Within DSH, AtNTh [P4/nmm, no. 129] is found to have a theoretical largest energy gap near the Fermi level of 4.208 eV and a theoretical E_gap (HOMO-LUMO) of 4.208 eV.

Within LDA, a neutral I-on-Br antisite in Y2O2BrI [P4mm] (48-atom cell, from the pure elements) (remark: doubtful: it includes the strain energy of another functional's geometry) is found to have an E_f of 0.41 eV.

Neutral Li_i in Li2MnO6Te [C2, no. 5] (30-atom supercell) was studied in r2SCAN, where its M_tot per cell equals 8 μ_B and its highest spin moment of any atom equals 2.465 μ_B.

Within HSE06, the (100) Pd6SiZn surface [I4/mmm, no. 139] (4.0 Å thick layer) (remark: doubtful) is found to have a density of electronic states g(E) within roughly 0.2 eV on either side of the Fermi level of 0.284 states/eV per atom.